Simulation summary

Crystal  Space group  System  Theory  Result  experiment
CdGeAs2  Pna21  -  DFT (r2SCAN)  mass per unit volume 5.50 g/cm3; energy relative to competing phases 6 meV atom⁻¹; E_coh per atom 2.82 eV per atom  CdGeAs2 (chalcopyrite, I-42d): density = 5.6 g/cm³ (pycnometric)
Mn₂TiO₆  Pnnm  -  DFT (r2SCAN)  shear modulus of elasticity 126 GPa; elastic modulus (E) 324 GPa  -
Sc₄Zr₂Cu₈Be₁₂Zn₃  C2/m  -  DFT (r2SCAN)  bulk modulus B0 121 GPa  -
Cd₂SbBr₂  P2₁/c  -  r2SCAN+D4  mass per unit volume 5.28 g/cm3  -
VW  Cmmm  (010) surface plane  DFT (r2SCAN)  surface energy 3.16 J/m^2  -
Hf2GaAl  P21/c  (001) surface  DFT (r2SCAN)  surface energy 1.73 J/m^2  -
LaI₂Cl  Cmcm  -  r2SCAN+rVV10  bulk modulus B0 19 GPa  -
Sr₃La₃Sc₃Ge₂SiO₁₈  P3  H interstitial defect  DFT (r2SCAN)  H–host binding energy for a single guest atom -3.04 eV; V(host + one H atom) − V(host) 5.5 Å^3  -